Simulation summary

r2SCAN with semicore states gives a Ga atom (bonded to 4 O at 1.82 to 1.90 Å) (the lower in coupling of 2 such) in a-GaZnO (Ga:Zn = 2:1) (quenched sample no. 4, free of defects) (remark: such values missed their lab check; a learned potential made the glass) a quadrupole coupling C_Q of ⁷¹Ga of -18.0 MHz. DFT-r2SCAN gives a Ga atom (bonded to 4 O; 3.18 Å from the defect) at an O vacancy holding one H (charge -1; as H on metal; the missing O was bonded to 2 Ga and 1 Zn; nearest metals Ga at 1.4 Å, Ga at 2.0 Å, Zn at 2.0 Å, Ga at 3.3 Å and Ga at 3.5 Å) in a-GaZnO (Ga:Zn = 1:1) (remark: such values missed their lab check; a learned potential made the glass; metals trap two of the electrons; includes a lasting rearrangement of the glass) a quadrupole coupling C_Q of ⁷¹Ga of 15.2 MHz and a field-gradient asymmetry η of 0.23. LAK on r2SCAN geometries predicts that a Ga atom (bonded to 5 O; to 4 O without the defect; 2.50 Å from the defect) at interstitial H (charge +1; as a hydroxyl; nearest metals Ga at 2.3 Å, Ga at 2.5 Å, Ga at 2.5 Å, Ga at 2.9 Å and Zn at 3.0 Å) in amorphous In-Ga-Zn oxide (In:Ga:Zn = 2:3:1) (remark: such values missed their lab check; a learned potential made the glass; includes a lasting rearrangement of the glass) has a quadrupole coupling C_Q of ⁷¹Ga of -5.6 MHz. DFT-r2SCAN predicts that a Ga atom (bonded to 4 O; 1.38 Å from the defect) at an O vacancy (charge +2; the missing O was bonded to 2 Ga and 1 Zn; nearest metals Ga at 1.4 Å, Zn at 2.2 Å, Ga at 2.5 Å, Zn at 2.7 Å and Zn at 2.8 Å) in amorphous oxide with a metal composition of In:Ga:Zn = 2:1:3 (remark: such values missed their lab check; a learned potential made the glass; includes a lasting rearrangement of the glass) has a quadrupole coupling C_Q of ⁷¹Ga of 10.0 MHz and a field-gradient asymmetry η of 0.26. LAK on r2SCAN geometries gives a Ga atom (bonded to 4 O; 2.53 Å from the defect) at an O vacancy with one H 2.1 Å away (charge -1; as H on metal; the missing O was bonded to 1 In and 2 Ga; the metals nearest to the vacant site are Ga at 1.4 Å, In at 1.7 Å, Ga at 2.5 Å, Ga at 3.4 Å and Ga at 3.4 Å) in a-InGaO (In:Ga = 1:1) (remark: such values missed their lab check; a learned potential made the glass; the structure isn't a minimum in HSE06; metals trap two of the electrons, and in HSE06 such forms are almost never as stable as charge +1) a quadrupole coupling C_Q of ⁷¹Ga of -17.1 MHz. HSE06 on r2SCAN geometries gives a Ga atom (bonded to 4 O; 2.58 Å from the defect) at an O vacancy holding two H (charge +2; as one H on metal and a hydroxyl; the missing O was bonded to 1 In, 1 Ga and 1 Zn; nearest metals Ga at 2.1 Å, Zn at 2.2 Å, In at 2.7 Å, Ga at 2.8 Å and Zn at 3.1 Å) in amorphous oxide with a metal composition of In:Ga:Zn = 1:4:1 (remark: such values missed their lab check; a learned potential made the glass) a quadrupole coupling C_Q of ⁷¹Ga of 22.7 MHz. HSE06 on r2SCAN geometries predicts that a Ga atom (bonded to 4 O; to 5 O without the defect; 2.26 Å from the defect) at an O vacancy (charge +2; the missing O was bonded to 3 In and 1 Ga; nearest metals Ga at 2.3 Å, In at 2.3 Å, In at 2.4 Å, In at 2.7 Å and Ga at 2.9 Å) in a-InGaO (In:Ga = 1:2) (remark: such values missed their lab check; a learned potential made the glass) has a quadrupole coupling C_Q of ⁷¹Ga of -20.1 MHz. HSE06 on r2SCAN geometries gives a Ga atom (bonded to 5 O; 3.39 Å from the defect) at two interstitial H from a split H2 (charge 0; as one H on metal and a hydroxyl; the metals nearest to either H are Zn at 1.7 Å, In at 2.1 Å, Zn at 2.5 Å, Zn at 2.5 Å and In at 2.7 Å) in amorphous InGaZnO4 (cooled at 270 K/ps) (remark: such values missed their lab check; a learned potential made the glass) a quadrupole coupling C_Q of ⁷¹Ga of -25.8 MHz.